Computed values

L12-ordered Fe₃Pt, under an applied pressure of 12 GPa | MACE-MPA-0 (machine-learned potential) | lowest zone-center optical phonon frequency (negative if imaginary): 145.8 cm⁻¹